| Crystal | Space group | Case | Theory | Remark | Formation energy with Fermi level in mid gap [eV] |
|---|---|---|---|---|---|
| Bi3Al5O12 | Ia-3d | Bi on Al's site, site 16a at 0 0 0, in the growth that favours it most | r2SCAN with HSE06 band edges | further charges may be stable | 1.71 |
| C12H10Dy2O16 | P-1 | oxygen vacancy defect (Vac_O), Wyckoff 2i, x = 0.02, y = 0.82, z = 0.51, at equilibrium with the decomposition phases | r2SCAN+rVV10 with HSE06 band edges | - | 1.54 |
| strontianite (SrCO3) | Pnma | interstitial oxygen (O_i), at the allowed chemical potentials that minimize its formation energy | r2SCAN with HSE06 band edges | - | 2.51 |
| WMg3N4 | Pmn2_1 | interstitial nitrogen (N_i), at the allowed chemical potentials that minimize its formation energy | r2SCAN with HSE06 band edges | further charges may be stable | 3.84 |